crystal & space group & theory & minimum matching area on Si(001) within 2% lattice mismatch [Å²] & lattice mismatch strain with Si(001) at the best simple match [%] \\
\hline
hexagonal AlPtMn & P6$_{3}$/mmc & r2SCAN & 119 & 9.9 \\